BiP2RbS6 in P21 by r2SCAN+rVV10 -> electrons per atom (filled shells, S 3p) 4.6, band centre from the valence band top (filled shells, S 3p) -2.02 eV
GaAlTeO6 in P42nm by r2SCAN shifted to the HSE06 gap -> refractive index at long wavelengths 1.89, electronic permittivity 3.56, refractive index at 589 nm 1.92, birefringence at long wavelengths 0.081, birefringence at 589 nm 0.080, Abbe number 46
MgO6PaPu in P-31c by r2SCAN+U -> net moment 0.3 μB/atom
Al2Ga9Mg in P6/mmm by r²SCAN -> unscreened plasma energy of free electrons 9.34 eV, least unscreened plasma energy over polarisations 8.54 eV, lowest plasmon 13.83 eV, plasmonic quality −ε1/ε2 at 633 nm 3.5, sunlight absorbed by an opaque piece 7 %, daylight through a 10 nm film 10 %
In2IrLa3 in Cmmm by r²SCAN -> interband ε2 (0.5 eV) 55, interband ε2 (0.75 eV) 36, interband ε2 (1 eV) 31, interband ε2 (1.25 eV) 25, interband ε2 (1.5 eV) 24, interband ε2 (2 eV) 22
CeNp3Rb3S8 in R-3m by r2SCAN+rVV10 -> calculated band gap 0.0 eV
PdSb2SrZn in P4/nmm by r²SCAN -> states at the Fermi level per eV per atom of its element (Sr 4d) 0.15, states at the Fermi level per eV per atom of its element (Pd 4d) 0.14, states at the Fermi level per eV per atom of its element (Zn 3d) 0.002, states at the Fermi level per eV per atom of its element (Sb 5s) 0.028, states at the Fermi level per eV per atom of its element (Sb 5p) 0.18
AsIF3 in Pc by r2SCAN+rVV10 -> energy of formation -1.8 eV/atom